DFT results

## IOV (space group Pmmn)
r2SCAN+U+rVV10 results
E_f: -1.59 eV/atom

## nickel(II) selenide (NiSe) (space group P-3m1)
r2SCAN+rVV10 results
E_f: -0.27 eV/atom
observed: NiSe (phase not stated): formation enthalpy -14.1 kcal/mol (298 K)

## La3O12Rh4Sr (space group Pm)
r²SCAN results
E_f: -2.26 eV/atom

## AgO8Ru2Sr (space group C2/m)
r²SCAN results
E_f: -1.17 eV/atom

## Rb2Se3Ti (space group Cmcm)
r2SCAN+rVV10 results
E_f: -1.47 eV/atom

## N2Ra (space group C2/c)
r²SCAN results
E_f: -0.54 eV/atom

## C10H16Ag2I4N4 (space group P-1)
r2SCAN+rVV10 results
E_f: -0.14 eV/atom

## C14H15FN4O4 (space group P-1)
r2SCAN+rVV10 results
E_f: -0.32 eV/atom

## BaSrAg (space group I4mm)
r²SCAN results
E_f: -0.17 eV/atom

## MnNi3Zr2 (space group P63/mmc)
r²SCAN results
E_f: -0.35 eV/atom

## Cr2Hg2S6Ta (space group C2/m)
r2SCAN+rVV10 results
E_f: -0.77 eV/atom

## AuLaRhSn2 (space group P4/nmm)
r²SCAN results
E_f: -0.78 eV/atom